DFT results

* one H2 molecule on free-standing graphene with a six-atom hole (one ring) whose 6 rim atoms are replaced by N, in its physisorption well: r2SCAN+rVV10 (remark: the molecule can also react with the sheet) largest atomic shift in the 2D host lattice 0.00 Å, net spin magnetisation 0.00 μB